Within BEEF-vdW, Ba3MgGe2 in Ibam (remark: doubtful: the gap is so narrow that the bands may be crossed or inverted) is found to have a computed direct band gap of 0.103 eV.

Within HSE06@PBE, BiSbTe3 in P21/m is found to have a computed band gap of 0.6 eV.

The (100) surface of Nb6PtGa in I4/mmm (7.1 Å film) was studied in DFT-PBEsol, where its work function φ equals 4.6 eV.

Rh2SrZn in R-3m was studied in DFT-r2SCAN, where its formation energy equals -0.3 eV atom⁻¹.

PtTe2Ti6 in P-62m was studied in HISS, where its computed band gap equals 0.0 eV.

A (010) slab of Ca2CuNiSn4 in Amm2 (d_slab = 8.7 Å) was studied in DFT-HSE06, where its computed band gap equals 0.0 eV.

Ag3AsO4 (silver orthoarsenate) in P-1 was studied in DFT-r2SCAN, where its unit-cell edge length a equals 4.986 Å, its b equals 5.643 Å and its unit cell dimension c equals 9.651 Å.

A (010) slab of Pd5Se in C2/m (d_slab = 8.7 Å) was studied in DFT-r2SCAN, where its work function φ equals 5.0 eV.

Within r2SCAN+D3(BJ), As substituting for S (site 2 of 2) in TaW3S2Se6 in P3m1 (1 in 6) is found to have a density of states within about 0.4 eV of the Fermi energy of 0.290 states/eV per atom.

Within r2SCAN+D3(BJ), tantalum substituting for silver in AgCNO in P21/m (substitution level 1/8) is found to have a unit-cell edge length a of 3.194 Å, a b of 6.170 Å, a unit cell dimension c of 6.164 Å, a mean distance between the dopant and its 2 nearest neighbours of 2.004 Å and a change in average atomic volume of 6.319 %.

A (001) slab of Cu4S4Zr in I-42m (d_slab = 16.0 Å) was studied in DFT (LDA), where its computed direct band gap equals 1.605 eV.

A neutral indium antisite on the antimony site (next to 3 B) in B4InSb5 in Cm (30-site supercell) was studied in OFR2, where its density of states within about 0.4 eV of the Fermi energy equals 0.148 states/eV per atom.

Tin substituting for selenium in zinc-blende beryllium selenide in F-43m (substitution level 1/27) was studied in DFT-r2SCAN (remark: doubtful), where its max. atomic spin moment m_s equals 0.350 Bohr magnetons.

Within mBEEF, a (11-20) slab of B3InN4 in P3m1 (d_slab = 6.9 Å) is found to have a conduction band minimum below the vacuum level of 4.6 eV.

A (010) slab of AsSe5Y6 in C2/m (d_slab = 18.1 Å) was studied in GAM, where its density of states within about 0.2 eV of the Fermi energy equals 0.513 states/eV per atom.

A neutral germanium monovacancy in CuGe2MnY in I-4m2 (25-site supercell) was studied in HSE12s, where its density of states within about 0.4 eV of the Fermi energy equals 0.291 states/eV per atom, its degree of spin polarisation around E_F equals -14.08 %, its total spin magnetic moment of the cell equals 22.34 Bohr magnetons and its max. atomic spin moment m_s equals 4.481 Bohr magnetons.